Calculated properties

When the (010) face of fergusonite YTaO$_4$ (C2/c, No. 15) (top layer 2 O, then Y) is calculated with r2SCAN, the outer atoms move out from slab middle (O) is -0.02 Å.

When the (101) face of RbHg$_2$ (Imma, No. 74) (top layer Rb, then 2 Hg) is calculated with r2SCAN, the outer atoms move out from slab middle (Rb) is -0.12 Å.

When the (101) face of AgBi$_2$F$_{12}$ (P$\bar{1}$, No. 2) (top layer F, then F and F) is calculated with r2SCAN+rVV10, the outer atoms move out from slab middle (F) is -0.03 Å.

When the (100) surface of Sc4Pd3Cu (P4/mmm) (ending in half a plane of Sc over Pd3Cu) is calculated with r2SCAN, the outer atoms move out from slab middle (Sc) is -0.20 Å.

When the (010) face of SnVO$_4$ (Cmmm, No. 65) (top layer O, then SnVO$_2$) is calculated with r2SCAN+U, the outer atoms move out from slab middle (O) is 0.01 Å.

When the (010) face of Sm$_2$Ta$_2$O$_7$Cl$_2$ (C2/m, No. 12) (top layer Sm$_2$Ta$_2$O$_7$Cl$_2$, then Sm$_2$Ta$_2$O$_7$Cl$_2$) is calculated with r2SCAN, the outer atoms move out from slab middle (Cl) is 0.29 Å, the outer atoms move out from slab middle (Sm) is -0.18 Å and the outer atoms move out from slab middle (Ta) is -0.11 Å.

We ran r2SCAN+rVV10 on the (001) face of DyScSb (P4/nmm, No. 129) (top layer Dy, then Sb) and found that its outer atoms move out from slab middle (Dy) is -0.14 Å.

We ran r2SCAN on the (210) face of rock-salt MnSe (top layer MnSe, then MnSe) and found that its outer atoms move out from slab middle (Mn) is -0.29 Å and its outer atoms move out from slab middle (Se) is 0.14 Å.

When the (110) face of MgP$_2$O$_6$ (C2/c, No. 15) (top layer O, then P) is calculated with r2SCAN, the outer atoms move out from slab middle (O) is 0.01 Å.

We ran r2SCAN on the orthorhombic Nd₃Ni₂Sn₇ (151) surface (Cmmm, No. 65) (Ni-terminated, with NdSn₃ beneath) and found that its outer atoms move out from slab middle (Ni) is -0.65 Å.

When the (101) face of D022-TiGa$_3$ (top layer a half layer of Ga, then Ga and Ti) is calculated with r2SCAN, the outer atoms move out from slab middle (Ga) is -0.17 Å.

We ran r2SCAN on the (110) face of Ag$_2$HgSiS$_4$ (Pmn2$_1$, No. 31) (top layer Hg, then S) and found that its outer atoms move out from slab middle (Hg) is -0.61 Å.

When the (001) face of MoSbOF$_9$ (P2$_1$/c, No. 14) (top layer a half layer of F, then a half layer of F and O) is calculated with r2SCAN+rVV10, the outer atoms move out from slab middle (F) is -0.04 Å.

When the (10-1) surface of VNi4P16 (C2/c) (ending in P over Ni and 3 P) is calculated with r2SCAN, the outer atoms move out from slab middle (P) is -0.17 Å.

We ran r2SCAN on the (11$\bar{2}$0) face of BiAlO$_3$ (R3m, No. 160) (top layer O, then BiAlO) and found that its outer atoms move out from slab middle (O) is -0.09 Å.

We ran r2SCAN on the (001) surface of Cu2AuGa (Pmmn) (ending in Au over Ga) and found that its outer atoms move out from slab middle (Au) is -0.20 Å.

We ran r2SCAN on the (01$\bar{1}$2) face of NZP-type BaZr$_4$(PO$_4$)$_6$ (top layer P, then O) and found that its outer atoms move out from slab middle (P) is -1.53 Å.

When the (001) surface of CaV2O4 (P21/c) (ending in Ca over O) is calculated with r2SCAN+U, the outer atoms move out from slab middle (Ca) is -0.27 Å.

We ran r2SCAN on the (20$\bar{1}$) face of Mg$_5$Rh (C2/m, No. 12) (top layer a half layer of Mg, then Mg and Mg) and found that its outer atoms move out from slab middle (Mg) is -0.01 Å.

We ran r2SCAN on the (110) surface of double perovskite Ba2YSbO6 (Fm-3m) (ending in 2 O over Ba2YSbO2) and found that its outer atoms move out from slab middle (O) is -0.19 Å.

We ran r2SCAN+rVV10 on the (100) face of GeSeS (P2$_1$/c, No. 14) (top layer SeS, then Ge) and found that its outer atoms move out from slab middle (S) is 0.03 Å and its outer atoms move out from slab middle (Se) is 0.01 Å.

We ran r2SCAN+rVV10 on the (001) face of InSbS$_4$ (P2/m, No. 10) (top layer 2 S, then InSb) and found that its outer atoms move out from slab middle (S) is 0.01 Å.

We ran r2SCAN+rVV10 on the (100) face of Zn$_3$Sb$_2$ (C2/m, No. 12) (top layer Zn, then Sb) and found that its outer atoms move out from slab middle (Zn) is -0.29 Å.

When the (110) surface of antiperovskite Sc3InC (Pm-3m) (ending in half a plane of Sc over ScInC) is calculated with r2SCAN, the outer atoms move out from slab middle (Sc) is -0.37 Å.